First-principles data

Calculations on Ca substituting for Ba in BaLaTe2 (space group R3m) (1 in 7) with GGA-PBEsol yield a density of states within about 0.4 eV of the Fermi level of 0.553 states/eV per atom.

Calculations on Sn on the Ta site (SnTa) in TiTa₂Mo (space group No. 71) (site fraction 1/18) with GGA-PBEsol yield a substitution energy of -0.17 eV.

With r²SCAN, we obtain for the (010) facet of FeBi₂HfO₆ (space group No. 14) (d_slab = 9.0 Å) a net moment of 0.40 μB per atom.

With PBEsol+DMFT, we obtain for Zn on the Ir site (ZnIr) in IrNi₆Cu (space group No. 123) (site fraction 1/4) a largest lasting moment of a d shell in the paramagnet of 0.315 μB and a largest instantaneous moment of a d shell of 1.042 μB.

Calculations on the (10-10) surface of Sc2Zr3N4 (space group P-3m1) (11.1 Å film) with HISS yield a calculated band gap of 0.00 eV.

Calculations on Bi₆WO₁₂ (space group No. 148) with r²SCAN yield a lattice constant a of 10.45 Å and a lattice constant c of 9.352 Å.

With HSE06@PBE, we obtain for the (010) surface of PbSO3 (space group P21/m) (8.0 Å film) an ionization potential of 6.77 eV.

With GGA-PBEsol, we obtain for the (001) facet of HgSn₃SbAs (space group No. 11) (d_slab = 8.9 Å) a work function of 4.23 eV.